DFT results

Compound & System & Method & Closest indium–arsenic distance, charge state 0 [Å] & Indium displacement from the lattice site in the 0 charge state [Å] \\
\hline
cubic BAs & In replacing B & r²SCAN & 2.38 & 0.05 \\